Calculated properties

Si(100)-(2×1), with one H on each dimer atom, reaction Si-H* + VOCl3 → Si-VOCl2* + HCl (ligand exchange on a hydrogen-ended surface), 1.18 nm² cell by r2SCAN+rVV10 (remark: not checked against measurements) -> activation barrier (from the adsorbed state) 1.37 eV, transition-state energy (relative to the separated reactants) 0.99 eV, reverse barrier (from the adsorbed products) 0.15 eV
an extra F atom in amorphous Cu50Ta50, mean over cells, no tunneling by PBEsol + harmonic transition-state theory on rescaled r2SCAN geometries and vibrations (remark: not checked against measurements; for H in metallic glasses such barriers are mostly above the measured ones; a learned potential made the glass; may be off by several orders of magnitude) -> log10 of the diffusivity in m²/s (25 °C) -31.6, log10 of the diffusivity in m²/s (100 °C) -26.6, log10 of the diffusivity in m²/s (400 °C) -17.7
a-GaZnO (Ga:Zn = 2:1), H atom (neighbours Ga at 1.56 Å (which has 3 O); nearest O at 2.60 and 2.62 Å) at an O vacancy holding one H (charge -1; as H on metal; the missing O was bonded to 3 Ga; nearest metals Ga at 1.2 Å, Ga at 1.8 Å, Ga at 2.8 Å, Ga at 2.9 Å and Zn at 3.5 Å) by LAK on r2SCAN geometries (remark: such values missed their lab check, which had only other elements; a learned potential made the glass; metals trap two of the electrons) -> quadrupole coupling C_Q of ²H 0.082 MHz, field-gradient asymmetry η 0.04
hafnium(IV) carbide (Fm-3m), (1 1 1) surface plane, stepped cleavage, slab 16.1 Å thick, in-plane lattice vectors of 6.56 and 6.56 Å at 60° to each other, carbon atom 0.21 Å deeper than the top atom of one face by r2SCAN meta-GGA (remark: r2SCAN probably overstates the clean faces' magnetism; may depend on the slab's thickness) -> Bader charge -0.41 e, shortest C-C distance 1.304 Å, atomic magnetic moment 0.02 μB